DFT results

At the the Bethe-Salpeter equation (on r²SCAN's bands) level, orthorhombic Ba2ThO4 [Pbam, #55] (gap: HSE06) shows a BSE-calculated electron–hole binding energy of the lowest-lying spin-singlet exciton of 0.551 eV, an energy of the first bright exciton relative to the lowest singlet exciton of 230 meV, a total oscillator strength of the first bright excitonic transition of 0.32 per nm³, a lowest bright exciton oscillator strength for optimally polarised light of 1.0 per nm³ and a singlet–triplet energy gap ΔEST of 25.0 meV.
According to the Bethe-Salpeter equation (on r²SCAN's bands), tetragonal niobium oxytrifluoride [I4, #79] (gap: HSE06) has a BSE-calculated electron–hole binding energy of the lowest-lying spin-singlet exciton of 2.240 eV, an energy of the first bright exciton relative to the lowest singlet exciton of 344 meV, a total oscillator strength of the first bright excitonic transition of 0.14 per nm³, a lowest bright exciton oscillator strength for optimally polarised light of 0.4 per nm³ and a singlet–triplet energy gap ΔEST of 315.1 meV.